Computed values

According to DFT (r2SCAN), La₂CdCu (space group P4/mmm) has a formation energy from the elements of -0.24 eV per atom.
According to MS-B86bl, MgSrCu₂ (space group P6₃/mmc) has a formation energy from the elements of -0.05 eV per atom.
At the DFT (r2SCAN) level, InGa3S4Te2 (space group Cm) shows a formation energy from the elements of -0.70 eV per atom.
According to r2SCAN+rVV10, YNi₂Zn₃ (space group P6/mmm) has a formation energy from the elements of -0.41 eV per atom.
When Ag2O3 (Fdd2) is measured, the formation enthalpy is 33.89 kJ/mol. According to DFT (r2SCAN), Ag₂O₃ (silver(III) oxide) (space group Fdd2) (remark: doubtful) has a formation energy from the elements of -0.04 eV per atom.
At the PET-OMAD-S (machine-learned potential) level, PtRh₂ (space group Cmcm) shows a formation energy from the elements of 0.03 eV per atom.
According to r2SCAN+SOC, La₂Ag₂SiGa (space group P3m1) (remark: doubtful: it includes the strain energy of another functional's geometry) has a formation energy from the elements of -0.55 eV per atom.
At the PET-OMAD-S (machine-learned potential) level, GaSc2In2N5 (space group C2/m) shows a formation energy from the elements of -0.76 eV per atom.
At the SevenNet-0 (machine-learned potential) level, KIrTe₂ (space group P3̄m1) shows a formation energy from the elements of -0.55 eV per atom.
According to DFT (r2SCAN), Ta4Cr3RuN4 (space group I4mm) has a formation energy from the elements of -0.78 eV per atom.
At the PET-OMat-S (machine-learned potential) level, MoNiAl (space group Imma) shows a formation energy from the elements of -0.37 eV per atom.
According to RPA@r2SCAN, InWO₄ (space group Cmmm) has a formation energy from the elements of -1.92 eV per atom.
According to hybrid DFT (HSE06), HfTaTi2N4 (space group Pmmm) (remark: doubtful: it includes the strain energy of another functional's geometry) has a formation energy from the elements of -1.58 eV per atom.
According to r2SCAN+SOC, Y₆In₃PN₂ (space group C2/m) has a formation energy from the elements of -1.18 eV per atom.
At the DFT (LDA) level, InPd₂Cu (space group Fm3̄m) shows a formation energy from the elements of -0.39 eV per atom.
According to AM05, Ca₃ZnO₄ (space group Cmmm) has a formation energy from the elements of -2.62 eV per atom.